First-principles data

r2SCAN+rVV10 predicts that the 180° domain wall on (010) in polar orthorhombic (Pca21) ZrO2 (with the tetragonal pattern kept and the polar layers shifted by half a cell, at -3% biaxial strain across the polar axis) has an average zirconium bond length within a domain of 2.135 Å, an avg. Zr bond length, DW region of 2.168 Å and an average bond distance around Zr in the transition state of domain-wall migration of 2.212 Å.